Calculated properties

Formula; Symmetry; System; Functional; Remark; Surface energy [J/m2]
RuIrCuAl; P4mm; (110) surface, 4.0 Å film; HISS+SOC; doubtful: it includes the strain energy of another functional's geometry; 2.27
ordered K₀.₅Na₀.₅CuTe; P3̄m1, #164; (112̄0) slab, 4.4 Å thick layer; HISS; doubtful: it includes the strain energy of another functional's geometry; 0.39
Ba₄Rh₂AuZn; P6̄m2, #187; (112̄0) slab, 6.8 Å thick layer; HSE06; doubtful: it includes the strain energy of another functional's geometry; 0.49
ordered Hf₀.₅Zr₀.₅SnS₄; I4̄m2, #119; (100) slab, 12.5 Å thick layer; PET-MAD-S 1.6 (machine-learned potential); -; 0.30